Calculated properties

## HfPtS2Se2, atomically thin sheet
PBE0@PBE results
remark: doubtful
ionization energy: 6.19 eV

## MnFeP2Se6, atomically thin sheet
DFT-PBEsol results
ionization energy: 4.93 eV

## ZrSSe, atomically thin sheet
DFT-PBEsol results
remark: doubtful
ionization energy: 5.81 eV

## VS2, sheet
DFT-PBE results
ionization energy: 5.86 eV

## In2S3, sheet
SCAN results
ionization energy: 7.24 eV

## zirconium tin sulfide (ZrSnS4), atomically thin sheet, on the lattice of ZrSnSe4
DFT-r2SCAN results
ionization energy: 7.03 eV

## MoSSe, atomically thin sheet, +1.5% uniaxial strain in its plane, at right angles to a shortest lattice vector
DFT-PBEsol results
remark: doubtful
ionization energy: 6.08 eV

## InSbSeTe2, sheet
optB88-vdW results
remark: doubtful
ionization energy: 5.58 eV

## W3S4Se2, atomically thin sheet, +2.4% biaxial strain in its plane
HSE06@PBE results
remark: doubtful
ionization energy: 5.32 eV

## cadmium iodide (CdI2), atomically thin sheet
DFT-PBEsol results
ionization energy: 6.29 eV

## Mo2S2SeTe, atomically thin sheet
DFT (LDA) results
remark: doubtful
ionization energy: 5.00 eV

## BiSbS3, atomically thin sheet
DFT-PBEsol results
ionization energy: 6.25 eV

## indium selenide (InSe), atomically thin sheet, +2% biaxial strain in its plane
DFT-HSE06 results
remark: doubtful: the step to a band edge, which was taken from another method's bands, may not hold here
ionization energy: 6.29 eV

## CdBi2S4, sheet
WC results
ionization energy: 6.16 eV

## tungsten molybdenum oxide (WMoO6), atomically thin sheet
PW91 results
remark: doubtful
ionization energy: 8.82 eV

## As, atomically thin sheet, -1% biaxial strain in its plane
PBE+D3 results
ionization energy: 3.87 eV

## In4TeSeS2, atomically thin sheet, +2% uniaxial strain in its plane, at right angles to a shortest lattice vector, other dimensions held
DFT-PBEsol results
remark: doubtful
ionization energy: 5.83 eV

## La2GeBr2, atomically thin sheet, +1.6% biaxial strain in its plane
DFT-PBEsol results
ionization energy: 4.69 eV

## tin oxide (SnO2), atomically thin sheet, +1% uniaxial strain in its plane, at right angles to a shortest lattice vector
DFT-PBEsol results
ionization energy: 8.37 eV

## InGaSSe, atomically thin sheet
MS2 results
remark: doubtful
ionization energy: 6.25 eV

## Hf2S3Se, sheet
DFT-PBE results
ionization energy: 6.05 eV

## titanium tin sulfide (TiSnS4), atomically thin sheet
DFT-r2SCAN results
ionization energy: 6.75 eV

## CrOCl, atomically thin sheet
DFT-HSE06 results
ionization energy: 7.52 eV

## hafnium sulfide (HfS2), atomically thin sheet, +4% uniaxial strain along a shortest lattice vector
DFT-PBEsol results
ionization energy: 6.29 eV